Simulation summary

We ran r2SCAN meta-GGA on Y2RuGeSi (C2/m) and found that its elastic constant (C44) is 66.8 GPa, its elastic constant (C55) is 53.8 GPa, its elastic constant (C66) is 82.1 GPa, its elastic constant (C15) is -11.4 GPa, its elastic constant (C25) is -2.7 GPa and its elastic constant (C35) is 10.0 GPa.

When Sr$_{2}$NH (Fd-3m) is calculated with r2SCAN meta-GGA, the energy above hull is 0.0 meV/atom, the cohesive energy is 3.44 eV/atom and the density is 4.02 g/cm³.